{"formula": "YPt3Ga3", "sg": "R-3", "xc": "r2SCAN", "unscreened free-electron (Drude) plasma energy [eV]": 2.95, "lowest unscreened intraband plasma energy over electric-field directions [eV]": 2.78, "position of the lowest plasmon resonance [eV]": 13.66, "solar absorptance of an opaque sample [%]": 47, "daylight transmittance of a 10 nm film [%]": 21, "width of the energy range where the principal components of Re ε differ in sign [eV]": 0.00}
{"formula": "YTi2Co3", "sg": "P4/mmm", "xc": "r2SCAN", "cell volume per atom [Å3/atom]": 15}
{"formula": "Cs₂F₆MoNa", "sg": "Fm-3m", "xc": "r²SCAN+U", "total magnetic moment per atom [μ_B/atom]": 0.3}
{"formula": "Pd", "sg": "I4/mmm", "xc": "r2SCAN", "Pd 4d partial density of states at the Fermi level per eV per Pd atom": 1.34}
{"formula": "BaBrSb", "sg": "P2₁/m", "xc": "r²SCAN+rVV10", "Ba 5d partial density of states at the Fermi level per eV per Ba atom": 0.002, "Sb 5s partial density of states at the Fermi level per eV per Sb atom": 0.002, "Sb 5p partial density of states at the Fermi level per eV per Sb atom": 0.010, "Br 4p partial density of states at the Fermi level per eV per Br atom": 0.00}
{"formula": "AgAlAu₄Sc₂", "sg": "R-3m", "xc": "r2SCAN", "interband ε2 at 3 eV": 8.4, "interband ε2 at 5 eV": 8.5}
{"formula": "ZrP2", "sg": "P4/nmm", "xc": "r2SCAN", "principal EFG component Vzz at the Zr site [×10²¹ V/m²]": 2.02, "EFG asymmetry (Zr)": 0.00, "magnitude of the Zr quadrupole coupling constant [MHz]": 8.59, "maximum zirconium nuclear quadrupole resonance (NQR) frequency [MHz]": 2.58}
{"formula": "Nb2RuAu", "sg": "I4/mmm", "xc": "r2SCAN", "magnitude of the Ru quadrupole coupling constant [MHz]": 18.4, "maximum ruthenium nuclear quadrupole resonance (NQR) frequency [MHz]": 5.51}